[PBEsol] MgMnTe2 in P3m1: lattice constant a = 4.508 Å, lattice constant c = 21.87 Å
[PBE] Be₂Cd₂Se₃Te in Pmm2: lattice constant a = 4.008 Å, lattice constant b = 8.114 Å, lattice constant c = 6.001 Å, density = 5.167 g/cm³, mean distance to the nearest neighbour = 2.410 Å, mean distance from Cd to its 4 nearest neighbours = 2.696 Å
[r2SCAN] In₈P₃As₂Sb₃ in Pm: lattice constant a = 7.597 Å, lattice constant b = 8.761 Å, lattice constant c = 7.605 Å, density = 5.309 g/cm³, mean distance to the nearest neighbour = 2.625 Å, β of the conventional cell = 109.4 °
[r2SCAN] CoNi₃SiGe₃ in Pm: lattice constant a = 5.230 Å, lattice constant b = 3.371 Å, lattice constant c = 5.820 Å
[PBE] Ga₂AlAsSb₂ in Imm2: lattice constant a = 4.288 Å, lattice constant b = 4.299 Å, lattice constant c = 18.10 Å, density = 4.826 g/cm³, mean distance to the nearest neighbour = 2.603 Å, shortest distance between two atoms = 2.535 Å
[PBE] SOD-magnesium oxide: lattice constant a = 5.627 Å
[r2SCAN] Cd₂Hg₂ZnTe₅ in R3m, Sb on the Te site (site 1 of 5), 6.67% Sb doping: lattice constant a = 4.569 Å, lattice constant c = 56.15 Å, mean distance from the doped site to its 4 nearest neighbours = 2.666 Å, change in volume per atom = -0.490 %
[rVV10] GeBi2Sb2S7 in P3m1: lattice constant a = 4.008 Å, lattice constant c = 21.70 Å
[r2SCAN] In3Al2As4Sb in P1: lattice constant a = 4.262 Å, lattice constant b = 6.034 Å, lattice constant c = 11.25 Å
[r2SCAN] MgZn₄Se₃Te₂ in Cm: lattice constant a = 13.83 Å, lattice constant b = 4.181 Å, lattice constant c = 10.24 Å
[PBE+D3(BJ)] In₄S₃Te₃ in Cm: lattice constant a = 19.12 Å, lattice constant b = 4.034 Å, lattice constant c = 7.018 Å, density = 5.802 g/cm³, mean distance to the nearest neighbour = 2.615 Å, β of the conventional cell = 97.27 °
[r2SCAN] Ga₄ScAlN₆ in Cm, P on the N site (site 2 of 6), substitution level 1/18: lattice constant a = 12.03 Å, lattice constant b = 3.242 Å, lattice constant c = 7.702 Å, mean distance from the doped site to its 4 nearest neighbours = 2.294 Å, change in volume per atom = 3.521 %
[PBEsol] Ga₃AlAs₄ in P-4m2, Si on the Ga site (site 1 of 2), (001)-oriented, in-plane biaxial strain of +1%, 1 of 12 sites doped: lattice constant a = 4.066 Å, mean distance from the doped site to its 4 nearest neighbours = 2.405 Å, change in volume per atom = -0.318 %
[PBE] GaAl₂BP₄ in Pm: lattice constant a = 7.482 Å, lattice constant b = 3.707 Å, lattice constant c = 10.60 Å
[PBE] lithium sulfide in Immm, with +3.6% equibiaxial strain applied parallel to (110): lattice constant a = 3.995 Å, lattice constant b = 4.177 Å, lattice constant c = 5.907 Å
[PBE] baddeleyite (zirconia), Sc on the Zr site, substitution level 1/8: lattice constant a = 5.224 Å, lattice constant b = 5.226 Å, lattice constant c = 5.352 Å, mean distance from the doped site to its 7 nearest neighbours = 2.198 Å, change in volume per atom = -0.261 %
[PBEsol] Ru2Ir5Co5 in P3m1: lattice constant a = 2.657 Å, lattice constant c = 24.72 Å
[PBE+D3(BJ)] SnReS₃Se in P3m1, W on the Sn site, substitution level 1/4: lattice constant a = 3.426 Å, lattice constant c = 11.80 Å, mean distance from the doped site to its 6 nearest neighbours = 2.453 Å, change in volume per atom = -1.405 %
[PBE] Mg₄ZnO₅ in R-3m, N on the O site (site 3 of 3), substitution level 1/20: lattice constant a = 3.020 Å, lattice constant c = 37.09 Å, mean distance from the doped site to its 6 nearest neighbours = 2.137 Å, change in volume per atom = 0.362 %
[r2SCAN] Si₃C in P-4m2, P on the C site, substitution level 1/8: lattice constant a = 3.492 Å, lattice constant c = 4.983 Å, mean distance from the doped site to its 4 nearest neighbours = 2.343 Å, change in volume per atom = 3.472 %
[PBE] Ge₃Si₃N₈ in C2, Al on the Si site (site 1 of 2), substitution level 1/6: lattice constant a = 9.463 Å, lattice constant b = 6.751 Å, lattice constant c = 6.632 Å, mean distance from the doped site to its 4 nearest neighbours = 1.889 Å, change in volume per atom = 1.559 %
[PBEsol] La₃YO₆ in P3m1, N on the O site (site 4 of 6), substitution level 1/18: lattice constant a = 3.859 Å, lattice constant c = 11.96 Å, mean distance from the doped site to its 4 nearest neighbours = 2.348 Å, change in volume per atom = 0.620 %
[PBEsol] Ge₄SSeTe₂ in Pm, -1.5% biaxial strain in the (010) plane, indexed on the ordered cell: lattice constant a = 4.089 Å, lattice constant b = 4.033 Å, lattice constant c = 11.29 Å
[PBE] Ga₃Nb₃N₈ in Pm, Zn on the Ga site (site 2 of 3), substitution level 1/6: lattice constant a = 8.192 Å, lattice constant b = 3.356 Å, lattice constant c = 8.177 Å, mean distance from the doped site to its 4 nearest neighbours = 2.053 Å, change in volume per atom = 0.000 %